DFT results

## Zr₃NiO (Cmcm, orthorhombic)
r2SCAN results
distance from nickel to the furthest atom in its first coordination sphere: 2.661 Å

## HfZrNi₈As₄ (Cmmm, orthorhombic), +2% biaxial strain in the (100) plane
r2SCAN results
distance from nickel to the furthest atom in its first coordination sphere: 2.633 Å
lattice strain perpendicular to the (100) planes: -1.821 %

## nickel trialuminide (Pmmm, orthorhombic), -1.6% biaxial strain in the (010) plane
r2SCAN results
distance from nickel to the furthest atom in its first coordination sphere: 2.721 Å
lattice strain perpendicular to the (010) planes: 1.346 %

## Co₄Ni₃Cu (P2/m, monoclinic), +2% uniaxial strain along [010]
PBEsol results
distance from nickel to the furthest atom in its first coordination sphere: 2.496 Å
average lateral strain: -0.558 %

## NiCu₅ (Cmmm, orthorhombic)
r2SCAN results
distance from nickel to the furthest atom in its first coordination sphere: 2.518 Å

## NiVO₄ (Imma, orthorhombic), -2.4% biaxial strain in the (001) plane
r2SCAN results
distance from nickel to the furthest atom in its first coordination sphere: 2.101 Å
lattice strain perpendicular to the (001) planes: 1.614 %

## MoCo₂NiSi₅ (Cm, monoclinic), +1% uniaxial strain along [001]
r2SCAN results
distance from nickel to the furthest atom in its first coordination sphere: 2.411 Å
average lateral strain: -0.296 %

## OsRhPtNi (Pmmm, orthorhombic), +2.4% biaxial strain in the (010) plane
r2SCAN results
distance from nickel to the furthest atom in its first coordination sphere: 2.735 Å
lattice strain perpendicular to the (010) planes: -2.284 %

## Ni2Se3S (C2/m), -0.75% biaxial strain in the (010) plane
r²SCAN+D3(BJ) results
distance from nickel to the furthest atom in its first coordination sphere: 2.384 Å
lattice strain perpendicular to the (010) planes: 0.377 %

## CoNiV₄Se₈ (P-1, triclinic), at 10 GPa
r2SCAN results
distance from nickel to the furthest atom in its first coordination sphere: 2.439 Å
dilatation ΔV/V: -8.341 %

## NiPd₇B₄ (Cm, monoclinic), -1.6% uniaxial strain along [001]
r2SCAN results
distance from nickel to the furthest atom in its first coordination sphere: 1.991 Å
average lateral strain: 0.565 %

## Fe₄PtNi (Cmmm, orthorhombic), +0.8% biaxial strain in the (001) plane
PBEsol results
distance from nickel to the furthest atom in its first coordination sphere: 2.606 Å
lattice strain perpendicular to the (001) planes: -1.281 %

## Co₄Ni (Immm, orthorhombic), -2% biaxial strain in the (100) plane
PBEsol results
distance from nickel to the furthest atom in its first coordination sphere: 2.472 Å
lattice strain perpendicular to the (100) planes: 1.483 %

## Fe₂CoNiGe₈ (Immm, orthorhombic)
PBEsol results
distance from nickel to the furthest atom in its first coordination sphere: 2.332 Å

## Ru5NiSi6 (C2/m), -1% uniaxial strain along [010]
r2SCAN results
distance from nickel to the furthest atom in its first coordination sphere: 2.499 Å
average lateral strain: 0.388 %

## Ca₈Ni₃Pt (Pm, monoclinic), -1.6% uniaxial strain along [001]
r2SCAN results
distance from nickel to the furthest atom in its first coordination sphere: 2.539 Å
average lateral strain: 0.364 %

## CoNi₄Si₁₀ (C2/m, monoclinic), -3% uniaxial strain along [001]
r2SCAN results
distance from nickel to the furthest atom in its first coordination sphere: 2.339 Å
average lateral strain: 0.698 %

## Mn2Co3Pt4Ni3 (P2/m), +1.5% biaxial strain in the (001) plane
PBEsol results
distance from nickel to the furthest atom in its first coordination sphere: 2.739 Å
lattice strain perpendicular to the (001) planes: -1.939 %

## Ni₂In (Cmcm, orthorhombic), +1.5% uniaxial strain along [100]
r2SCAN results
distance from nickel to the furthest atom in its first coordination sphere: 2.854 Å
average lateral strain: -0.639 %

## CoPd₂NiSi₄ (Pm, monoclinic), -2% biaxial strain in the (001) plane
r2SCAN results
distance from nickel to the furthest atom in its first coordination sphere: 2.781 Å
lattice strain perpendicular to the (001) planes: 1.526 %

## Mn₇Ni (Pmmm, orthorhombic), +3% biaxial strain in the (001) plane
PBEsol results
remark: doubtful
distance from nickel to the furthest atom in its first coordination sphere: 2.546 Å
lattice strain perpendicular to the (001) planes: -2.720 %

## Ti₅Pd₂NiSi₈ (Pm, monoclinic), +2% biaxial strain in the (001) plane
r2SCAN results
distance from nickel to the furthest atom in its first coordination sphere: 2.527 Å
lattice strain perpendicular to the (001) planes: -1.698 %

## nickel digermanide (C2/m, monoclinic), -1.5% uniaxial strain along [100]
r2SCAN results
distance from nickel to the furthest atom in its first coordination sphere: 2.628 Å
average lateral strain: 0.534 %

## RuNi₅ (Amm2, orthorhombic), +2.4% biaxial strain in the (010) plane
PBEsol results
distance from nickel to the furthest atom in its first coordination sphere: 2.598 Å
lattice strain perpendicular to the (010) planes: -1.803 %

## CoNi₃Si₄ (Pmc2₁, orthorhombic), -3% biaxial strain in the (001) plane
r2SCAN results
distance from nickel to the furthest atom in its first coordination sphere: 2.736 Å
lattice strain perpendicular to the (001) planes: 2.896 %

## NbNi₃ (Pmmn, orthorhombic), -2% uniaxial strain along [100]
r2SCAN results
distance from nickel to the furthest atom in its first coordination sphere: 2.719 Å
average lateral strain: 0.598 %

## Ru₃Ni₂Al₅ (P2/m, monoclinic), +0.75% biaxial strain in the (001) plane
r2SCAN results
distance from nickel to the furthest atom in its first coordination sphere: 3.045 Å
lattice strain perpendicular to the (001) planes: -0.540 %

## Ni₃Cu₂Zn₃ (Immm, orthorhombic), +1.5% biaxial strain in the (001) plane
r2SCAN results
distance from nickel to the furthest atom in its first coordination sphere: 2.945 Å
lattice strain perpendicular to the (001) planes: -0.972 %

## Ni₂Se (Cmcm, orthorhombic)
r²SCAN+rVV10 results
distance from nickel to the furthest atom in its first coordination sphere: 2.513 Å

## RhNiAgIn₃ (Amm2, orthorhombic), +2% biaxial strain in the (001) plane
r2SCAN results
distance from nickel to the furthest atom in its first coordination sphere: 2.868 Å
lattice strain perpendicular to the (001) planes: -1.931 %

## NiPtTe10 (C2/m), -1% biaxial strain in the (001) plane
r2SCAN results
distance from nickel to the furthest atom in its first coordination sphere: 2.630 Å
lattice strain perpendicular to the (001) planes: 0.637 %

## MnNiSeS (Pmm2, orthorhombic), +1% uniaxial strain along [010]
r²SCAN+rVV10 results
distance from nickel to the furthest atom in its first coordination sphere: 2.561 Å
average lateral strain: -0.345 %